Calculated properties

Within PBE, the neutral V_Mn defect in Mn2NiO3 in P-3m1, No. 164 (pure-element reservoirs, 48-atom supercell) is found to have a formation energy of 0.33 eV.
Within LDA, the (010) face of TaNbP2 in Imm2, No. 44 (5.0-Å-thick slab) is found to have a work function of 4.58 eV.
Within BLYP, L11 PtCu in R-3m (remark: doubtful: it includes the strain energy of another functional's geometry) is found to have a formation energy of -0.14 eV/atom.
Within PBEsol, Ta4Nb4SiCN4 in C222, No. 21 is found to have a formation energy of -0.70 eV/atom.
A (111) slab of SrH2 (with a thickness of about 10 Å) was studied in HSE06, where its calculated smallest direct gap equals 3.829 eV.
The (11-20) face of Co2AlSi2 in P-3m1, No. 164 (7.8-Å-thick slab) was studied in PBE, where its calculated band gap equals 0.00 eV.
Sb substituting for Se (site 2 of 4) in Te5Se4 in P1 (1 in 16) was studied in PBEsol, where its lattice constant a equals 6.931 Å, its lattice constant b equals 6.950 Å, its lattice constant c equals 7.090 Å, its mean distance from the doped site to its 2 nearest neighbours equals 2.913 Å and its change in volume per atom equals 0.338 %.
The Zn_Co defect in CoP3 skutterudite (dopant: Zn, 12.5%) was studied in LDA, where its density of states within about 0.4 eV of the Fermi level equals 0.172 states/eV per atom.
The Au_Zn defect in HgZnTe2 in R3m, No. 160 (1-in-7 replacement) was studied in r2SCAN, where its substitution energy equals 1.41 eV.
The neutral Y_Sc defect in YSc in P-6m2, No. 187 (in-plane strain: -2.4% biaxial, plane: (0001), cell size: 36 atoms, μ_Y at the Y-rich limit) was studied in PBEsol, where its formation energy equals 0.12 eV.
The (001) face of AgAl5 in P2/m, No. 10 (20.8-Å-thick slab) was studied in PBE+D3(BJ), where its work function equals 4.27 eV.
The In_Au defect in B20 AuBe (1-in-16 replacement) was studied in r2SCAN, where its density of states within about 0.4 eV of the Fermi level equals 0.128 states/eV per atom.
ZrSn3S8 in C2/m was studied in rev-vdW-DF2, where its calculated smallest direct gap equals 0.710 eV.
Within PBE, the (010) face of Sc2AlN3 in Immm, No. 71 (4.5-Å-thick slab) is found to have a surface energy of 0.95 J/m2.
The H_O defect in α-quartz SiO2 (1-in-18 replacement) was studied in PBEsol (remark: doubtful), where its substitution energy equals 6.62 eV.
Within vdW-DF-cx, the (100) face of D0a TaNi3 (6.3-Å-thick slab) (remark: doubtful: it includes the strain energy of another functional's geometry) is found to have a surface energy of 2.95 J/m2.